Simulation summary

Compound & Symmetry & System & Method & Remark & Electron affinity (EA) [eV] \\
\hline
MnPdO$_{4}$ & C2/m & 2D slab, 1 monolayer & rVV10 & not the ground state & 6.99 \\